Calculated properties

According to PBEsol, MnPdNi₆ (space group No. 187) has a density of states within about 0.2 eV of the Fermi level of 1.338 states/eV per atom, a spin polarisation near the Fermi level of -69.38 % and a largest spin moment on one atom of 3.221 μB.
At the HSE06+D3(BJ) level, C₁₈H₁₀O₂ (space group No. 14) (remark: without LO-TO splitting) shows a highest zone-center phonon of 3243 cm⁻¹.
At the r²SCAN level, RuPt₅ (space group No. 12) (at 16 GPa) shows a lattice constant a of 9.006 Å, a lattice constant b of 2.721 Å, a lattice constant c of 7.716 Å, a density of 20.90 g/cm³, a mean distance to the nearest neighbour of 2.690 Å and a mean distance from the Ru site to its 12 nearest neighbours of 2.699 Å.
At the BEEF-vdW level, C₂As₂F₁₂N₂Te₄ (space group No. 14) (at 8 GPa) shows a calculated smallest direct gap of 1.165 eV.
According to MACE-MPA-0 (machine-learned potential), Cu₂HgSiSe₄ (space group No. 121) (remark: without LO-TO splitting) has a highest zone-center phonon of 365 cm⁻¹.
At the r²SCAN level, Ni₂AgCu₃Al₂ (space group No. 160) shows a lattice constant a of 4.113 Å, a lattice constant c of 20.38 Å, a density of 7.841 g/cm³ and a mean distance to the nearest neighbour of 2.455 Å.
According to r²SCAN, Ag₄Si₃ (space group No. 107) has a density of states within about 0.2 eV of the Fermi level of 0.334 states/eV per atom.
According to SCAN, CaLa₂O₄ (space group No. 227) has a calculated smallest direct gap of 4.400 eV.
At the HSE06 level, cubic Nb₃Sn (-2% biaxial strain in the (110) plane) shows an energy relative to the unstrained cell of -0.638 meV/atom and a mean in-plane stress, positive in tension of -4.095 GPa.
According to EAM (force field), CoCu₈ (space group No. 139) (remark: without LO-TO splitting) has a highest zone-center phonon of 246 cm⁻¹.
At the PBEsol level, Fe₂BC₃ (space group No. 42) shows a density of states within about 0.4 eV of the Fermi level of 0.458 states/eV per atom, a spin polarisation near the Fermi level of -43.07 % and a largest spin moment on one atom of 2.005 μB.
According to PBEsol, Ti₂MoGe₆ (space group No. 21) has a formation energy of -0.44 eV per atom.
According to r2SCAN+rVV10, SnGeS₃ (space group No. 162) (on the lattice of SnGeSe3) has a mean distance to the nearest neighbour of 2.360 Å and a mean distance from the S site to its first shell of neighbours of 2.241 Å.
At the HSE06 level, KYbBr₃ (space group No. 221) (+1.5% biaxial strain in the (111) plane) (remark: doubtful: two programs disagree under PBEsol; 4f levels left out) shows a calculated band gap of 5.03 eV.
At the SG4 level, Zn₄CdS₄Te (space group No. 87) shows a volume of 18.0 Å³ per atom.
At the PBEsol level, CuInTe₂ (space group No. 160) shows a formation energy of -0.18 eV per atom. As measured, CuInTe2 (I-42d) has a formation enthalpy of -0.2775 eV/atom.
According to PBEsol, Sr3ZrTi2O9 (space group P-3m1) has a volume of 12.6 Å³ per atom.
At the r²SCAN level, PtPdGe₂Si₂ (space group No. 166) shows a density of 8.145 g/cm³, a mean distance to the nearest neighbour of 2.536 Å, a lattice constant a of 4.198 Å, a lattice constant c of 20.15 Å and a mean distance from the Pt site to its 8 nearest neighbours of 2.567 Å.
At the PBEsol level, Cu2AlBS4 (space group C2) shows an onset of strong absorption (10 per μm) of 2.842 eV, a reflectance at 589 nm of 27.23 %, a refractive index at 589 nm of 3.183, an extinction coefficient at 589 nm of 0.018, a refractive index at 193 nm of 2.946 and an extinction coefficient at 193 nm of 1.625.
At the PET-OMat-S (machine-learned potential) level, Co₅Ga₆ (space group No. 71) (+1% uniaxial strain along [100]) shows a volume of 12.8 Å³ per atom.
At the HSE06 level, Sc₂GeO₅ (space group No. 15) (-1% uniaxial strain along [010]) shows a calculated band gap of 6.22 eV.
According to HSE06, Ag₄Cl₂IBr (space group No. 39) has a formation energy of -0.56 eV per atom.
According to r²SCAN, Sr₂Ca₂AsBiO (space group No. 107) (+3% biaxial strain in the (110) plane, other dimensions held) has a median energy of the optical transitions of 3.924 eV, an energy relative to the unstrained cell of 16.25 meV/atom and a mean in-plane stress, positive in tension of 3.099 GPa.
According to HSE06, Ba₂MnP₂O₈ (space group No. 12) (+1.6% biaxial strain in the (001) plane) has a magnetic moment of 0.38 μB per atom.